Calculated properties

initially bare bixbyite Y2O3(111), after adsorbing 9.3 HBr per nm², 1.94 nm² cell; r2SCAN+rVV10 (remark: a rebuilt layer, which a real surface needn't reach; from a provisional projection); mean H-O ICOHP (added H bonded to 1 O) -8.82 eV; mean H-O bond order ICOBI (added H bonded to 1 O) 0.72